pristine α-Al<sub>2</sub>O<sub>3</sub>(0001), surface Al atom (bonded to 3 O and H; 0.4 Å above the adsorbate-free surface's top heavy atom) beside intact adsorbed SiHCl3, surface coverage 0.73 nm⁻² by HSE06 ΔSCF on r2SCAN+rVV10 geometries (remark: its lab check passed, but had no case like this; at best metastable, as a reacted form is lower; a bond of the surface opens) → core-level Al 2p3/2 binding-energy shift (relative to the substrate's own line) 0.40 eV